DFT results

Cs3O4F in I4/mmm by r2SCAN -> a-axis lattice constant 4.328 angstrom, lattice constant c 20.71 angstrom, calculated density 4.122 g/cm^3, average nearest-neighbor distance 2.131 angstrom, min. O–1NN distance 1.340 angstrom, maximum distance from O to its first-shell neighbors 1.340 angstrom
NaTiS2 (sodium titanium disulfide) in P-3m1, pressurized to 5 GPa by HSE06 -> theoretical VBM–CBM gap 0.0 eV
Mn2IrCo2PdAl2 in P-4m2 by SevenNet-l3i5 (machine-learned potential) -> volume per atom 13 A^3/atom
n = 2 Ruddlesden–Popper Sr3Ti2O7 by PBEsol -> hole conductivity effective mass (directional harmonic mean) 1.359 m_e
CrNi2AuN in P4/mmm by r2SCAN (remark: not the ground state) -> net magnetization 0.7 Bohr magnetons per atom
PbGe3SSe3 in Cm by LMBJ -> electron effective mass m* 0.27 m_e
MnFe3Si4 in R3, (0001)-plane biaxial strain: +1.6% by PBEsol -> relative change in the (0001) interplanar spacing -0.865 %
Ca2BiInS5 in Cmc21 by HSE06 -> enthalpy of formation -1.2 eV per atom
CrFePt2 in Pmmn by PBEsol (remark: doubtful) -> calculated density 15.55 g/cm^3, average nearest-neighbor distance 2.617 angstrom
Ta4SnC2Te in P-6m2 by PBEsol -> enthalpy of formation -0.4 eV per atom
MgTi3Cu4 in R-3m by r2SCAN -> volume per atom 14 A^3/atom
Zr3Co2In3 in P-62m by PET-OMat-S (machine-learned potential) -> minimum optical phonon frequency ω_min at the Γ point (imaginary modes negative) 84.90 cm-1
Sc5Ge3 in P63/mcm, -1.5% biaxial strain in the (0001) plane by r2SCAN+SOC -> ΔE vs. the undeformed cell 7.162 meV atom⁻¹, average in-plane stress (tensile positive) -3.925 GPa
MgSc2Fe in P4/mmm by PBEsol (remark: doubtful) -> mean Fermi velocity ⟨vF⟩ 3.242 10⁵ m/s
Co2Pd3Ni in C2/m by optB88-vdW -> DOS near EF (about ±0.2 eV) 1.151 states/eV per atom, spin polarization near the Fermi level -72.49 %, highest spin magnetic moment among all atomic sites 1.865 Bohr magnetons
YGa3 in Pm-3m, (001)-plane biaxial strain: -3% by r2SCAN (remark: doubtful) -> mean Fermi velocity ⟨vF⟩ 7.432 10⁵ m/s
TaCr8 in I4/mmm, +2.25% shear deformation between [100] and [001] by r2SCAN -> average nearest-neighbor distance 2.397 angstrom, min. Ta–1NN distance 2.560 angstrom, maximum distance from Ta to its first-shell neighbors 2.931 angstrom
Ba2Lu2O5 in Ima2 by r2SCAN -> volume per atom 18 A^3/atom
Y2Mn3CoGa4 in P-4m2 by PET-OMat-S (machine-learned potential) (remark: not the ground state) -> VRH shear modulus G 33.83 GPa, VRH Young's modulus 90.05 GPa, C11 102.9 GPa, C12 76.97 GPa, C13 77.51 GPa, C33 137.8 GPa
Cu3Ag6In2 in C2/m by MACE-MPA-0 (machine-learned potential) -> VRH shear modulus G 19.64 GPa, VRH Young's modulus 54.57 GPa, Hill-averaged Poisson ratio 0.390, speed of sound (longitudinal, polycrystalline) 3.394 km s⁻¹, transverse acoustic velocity vT in polycrystalline form 1.444 km s⁻¹, θD from the mean sound velocity 188.6 K
C14H10Br2 in P21/c, pressurized to 1 GPa by rVV10 -> hole conductivity effective mass (directional harmonic mean) 3.825 m_e
Zr3TaSn2 in P-3m1 by PET-OMAD-S (machine-learned potential) -> minimum optical phonon frequency ω_min at the Γ point (imaginary modes negative) 68.36 cm-1
Ca2Pd2Zn in Immm, +3.6% shear deformation between [010] and [100] by HSE06 -> theoretical VBM–CBM gap 0.0 eV
C4H3BrN2 in P21/c by r2SCAN+D3(BJ) (remark: without LO-TO splitting) -> highest phonon wavenumber at q = 0 (without LO–TO splitting) 3169 cm-1